monoclinic SrMnTi(PO₄)₃ [#9]
functional: r2SCAN+U
mean atomic volume: 13 Å³/atom

NbVW [Imma]
functional: r²SCAN
imaginary dielectric function ε2 (interband only) at 0.5 eV: 22
imaginary dielectric function ε2 (interband only) at 0.75 eV: 25
imaginary dielectric function ε2 (interband only) at 1 eV: 36
imaginary dielectric function ε2 (interband only) at 1.25 eV: 39
imaginary dielectric function ε2 (interband only) at 1.5 eV: 38
imaginary dielectric function ε2 (interband only) at 2 eV: 38

Sc3TiIr4 [P4/mmm]
functional: r²SCAN
Sc-3d N(EF) per eV per Sc atom: 0.20
Ti-3d N(EF) per eV per Ti atom: 0.74
Ir-5d N(EF) per eV per Ir atom: 0.30

Y5Ga2Bi [I4/mcm]
functional: r²SCAN
free-carrier plasma frequency: 2.07 eV
vF,rms: 2.53 ×10⁵ m/s
interconnect figure of merit ρλ: 31.3 ×10⁻¹⁶ Ω m²
min. plasma freq.: 1.88 eV
maximum Drude plasma frequency: 2.41 eV
product of resistivity and electron mean free path along the most favourable axis: 23.0 ×10⁻¹⁶ Ω m²